compound, case, functional, remark, result, experiment
As2S3 (010) on AgInS2 (110), -, r²SCAN+rVV10 with HSE06 band edges, -, valence offset (film less substrate) -0.57 eV; conduction offset (film less substrate) 0.68 eV, -
La2TiO5 (001) on top of SiGe (110), -, r²SCAN+rVV10, -, work of separation 1.82 J/m²; shortest distance across 1.67 Å; interface dipole -2.64 eV, -
RuAl (110) on top of rock salt-structured TaC (110), -, r²SCAN+rVV10, -, work of separation 4.22 J/m²; work of adhesion (at most twice the metal's surface energy) 4.22 J/m²; contact angle 56 degrees; spacing 1.89 Å, -
"AlP (110) on top of AlGaAs2 (100) [zincblende (110)], fit 3", -, r²SCAN+rVV10, -, work of separation 1.18 J/m²; shortest distance across 2.36 Å; interface dipole 0.13 eV, -
amorphous Sr0.8Al0.2O1.1 on 4H-SiC, -, r²SCAN with hybrid band edges, a learned potential made the glass; this method failed a lab check: barrier for electrons, electron barrier -0.118 eV, -
TiC contact on c-BN (001), -, r²SCAN with HSE06 band edges, this method failed its lab check, electron barrier 2.02 eV; hole barrier 3.76 eV, -
BeN0.26O0.61/4H-SiC gate stack, -, r2SCAN meta-GGA, a learned potential made the glass, insulator density 2.335 g/cm³; insulator's optical permittivity 3.076, -
Cu3Se2 contact on Si (110), -, r2SCAN meta-GGA, -, interface energy 0.42 J/m², -
CuS2 (110) on top of BiFeO3 (11-20), -, r²SCAN+rVV10, this method failed a lab check: work of separation, work of separation 1.12 J/m², -
monolayer α-In2Se3 (tetrahedral In down) on Td-MoTe2, -, r²SCAN+rVV10, -, unrelaxed work of separation 0.247 J/m²; spacing 3.35 Å; work function of the contact 4.711 eV; change of vacuum level on adding the sheet 1.378 eV, -
Te in place of Si at the interface of TiSi(111) on Si(001), 1.12×10¹⁴ per cm², HSE06 hybrid DFT, a lone dopant may differ; an idealized interface; the same calculation in r2SCAN failed its lab check, segregation energy (from the interior of Si) -1.77 eV; partition energy (inside TiSi less inside Si) 0.42 eV, -
IrMg on an Al2O3 substrate, -, r²SCAN with HSE06 band edges, a learned potential made the glass; doubtful, hole barrier 4.947 eV, -
Ca2SiO4 (100) on top of RbH (110), -, r²SCAN+rVV10, -, work of separation 0.86 J/m²; shortest distance across 2.17 Å; interface dipole 0.00 eV, -
"crystalline Ir3Ni on a HfO2 substrate, with 7 interfacial O atoms per nm²", -, r2SCAN meta-GGA, a learned potential made the glass, work function of the parted electrode 6.376 eV; unrelaxed work of separation 1.793 J/m², -
crystalline MoVN2 on amorphous HfSiO4, -, r²SCAN with HSE06 band edges, a learned potential made the glass; doubtful, hole barrier 4.317 eV, -
manganese sitting on aluminum or indium sites where the In0.5Al0.5As layer meets the underlying InP(001), sheet concentration of 1.43×10¹⁴ atoms/cm², HSE06 hybrid DFT, -, "energy relative to the main interface site (in place of In, in the interior of InP) 0.03 eV; energy relative to the main interface site (in place of In, in the third atomic layer of InP) 0.00 eV; energy relative to the main interface site (in place of In, in the first atomic layer of InP) -0.01 eV; energy relative to the main interface site (in place of Al, in the interior of In0.5Al0.5As) -0.04 eV", -
NbC contact on InP (110), -, r2SCAN meta-GGA, -, interface energy 0.57 J/m², -
CaGeN2 (001) on top of NaCl (100), -, r²SCAN+rVV10, -, work of separation 0.66 J/m²; shortest distance across 2.35 Å; interface dipole 0.50 eV, -
P42/mnm TaO2(110) on P21/c Pb2O3(10-2), -, r²SCAN+rVV10, -, shortest distance across 1.75 Å; interface dipole -1.73 eV, -
film of Au (111) on polar orthorhombic ZrO2 (210), -, r²SCAN+rVV10 with HSE06 band edges, this method failed a lab check: a barrier's change between two metals on one substrate, electron barrier 2.61 eV; hole barrier 2.89 eV, "Au on ZrO2: Schottky barrier for electrons = 3.5 eV (ALD film on (100) Si, internal photoemission)"
"InP–In0.5625Ga0.4375As0.75P0.25 heterointerface, coherently strained to (001)-oriented InP", -, HSE06 + spin-orbit coupling, -, electron barrier from the first layer into the second -0.214 eV; hole barrier from the first layer into the second -0.370 eV; computed first layer's gap 1.384 eV; computed second layer's gap 0.799 eV, -
SiH on HfNCl, -, r²SCAN+rVV10, -, binding energy 8.34 meV/Å²; spacing 2.664 Å; interface dipole 0.037 eV, -
Ga-doped type-A CoSi2/Si(111) interface (Ga on Si site), sheet concentration of 1.95×10¹⁴ atoms/cm², HSE06 hybrid DFT, an idealized interface; the same calculation in r2SCAN failed its lab check, shift of the electron barrier (doped less clean) 0.29 eV, -
ScPt (111) on top of BaGeF6 (11-20), -, r²SCAN+rVV10, -, shortest distance across 1.90 Å; interface dipole -1.37 eV, -